We ran GGA-PBEsol on triclinic Hg2SSe2Te2Zn3 (P1) (Cm ordering, 54% unlike pairs) and found that its E − E(Cm order, 46% unlike pairs) is 0.885 meV atom⁻¹.